{"formula": "Ca2O6PSb", "sg": "Fm-3m", "case": "P = 12 GPa", "xc": "DFT-PBE", "lattice parameter a [Å]": 7.691, "crystallographic density Dx [g/cm^3]": 4.802, "avg. NN distance rNN [Å]": 1.951, "shortest Sb–X distance (X in the first shell) [Å]": 2.144, "largest Sb–ligand distance in the first coordination shell [Å]": 2.144, "ΔV/V [%]": -6.476}
{"formula": "Al3As5Ga2", "sg": "R3m", "xc": "PET-OMAD-S (machine-learned potential)", "formation enthalpy [eV per atom]": -0.38}
{"formula": "Pd (palladium)", "xc": "PET-OMAD-S (machine-learned potential)", "compression modulus [GPa]": 206, "measured": "bulk modulus = 193.1 GPa (fcc, 298 K, derived from single-crystal elastic constants)"}
{"formula": "BaVOF4", "sg": "Fdd2", "xc": "DFT-r2SCAN", "largest atomic spin magnetic moment [μB]": 1.060}
{"formula": "As2Se3 (arsenic(III) selenide)", "sg": "C2/m", "case": "uniaxially strained by +2% along [001]", "xc": "HSE06@PBE", "remark": "doubtful: the k-points may have missed a band edge, or a crossing of bands", "calculated band-gap energy [eV]": 0.97, "measured": "unstrained As2Se3 (amorphous): optical gap = 1.75 eV (approximate)"}
{"formula": "AlCoRhTi", "sg": "Pmmm", "xc": "DFT-PBE", "electronic DOS in a window of about ±0.2 eV centered on the Fermi energy [states/eV per atom]": 0.652, "mean Fermi speed [10⁵ m/s]": 2.967, "spin polarisation near the Fermi level [%]": 22.94, "largest atomic spin magnetic moment [μB]": 0.569}
{"formula": "TaW", "sg": "Cmmm", "case": "-3.6% biaxial strain in the (100) plane, other dimensions held", "xc": "EAM (force field)", "lowest optical phonon frequency at Γ (imaginary shown as negative) [1/cm]": 97.88}
{"formula": "SnSi9", "sg": "Imm2", "xc": "DFT-PBEsol", "remark": "doubtful: the gap is so narrow that the bands may be crossed or inverted", "calculated band-gap energy [eV]": 0.10}